Calculated properties

Formula  System  Theory  Pb–O bond length to the ligand's alcohol group [Å]  Shortest Pb–O(carboxyl) bond length [Å]  Longest bonded Pb–O(carboxy) distance [Å]  r(Pb–O_water) [Å]
[Pb(C6H4O7)(H2O)]²⁻ anion in water  distorted seesaw, singlet, ligand bound by 1 alcohol O and 2 carboxyl O; ligand, in any protonation state: citrate  B3LYP-D4/C-PCM with no outer waters  2.212  2.349  2.509  2.757